Compound  Case  Theory  Remark  Log10 of the equilibrium fractional coverage by the intact molecule, ignoring reactions (250 °C)
methylated a-SiO2 representing SiOCH, with surface densities of 2.8 nm⁻² for Si-CH3 and 1.4 nm⁻² for OH  (cyclopentadienyl)tris(dimethylamido)hafnium adsorbed, 1.45 nm² supercell, gas pressure 10 Pa  transition-state theory on ωB97M-V//r2SCAN+rVV10  not checked against measurements; one patch of a glass that a learned potential made; the slab may have a lower form  -6.4
amorphous Si3N4 surface with 4.3 NH2 nm⁻² and 4.3 NH nm⁻²  dichlorobis(cyclopentadienyl)hafnium adsorbed on a full inhibitor layer of acetic acid (bound by AcOH + NH2* → C2H3O2* + NH3; 4.3 per nm²), less one molecule per cell,, 1.16 nm² supercell, gas pressure 10 Pa  transition-state theory on HSE06-D3(BJ)//r2SCAN+rVV10  not checked against measurements; one patch of a glass that a learned potential made; the slab has a lower form; with estimated vibrations  -4.0